First-principles data

PuAsTe (space group P4/nmm, No. 129) / r²SCAN / E_f -1.17 eV atom⁻¹